{"compound": "SnPtSe₄", "space_group": "P2/m, #10", "system": "two-dimensional (2D) nanosheet, 1L nanosheet", "method": "r²SCAN+SOC", "VBM depth below vacuum [eV]": 5.83}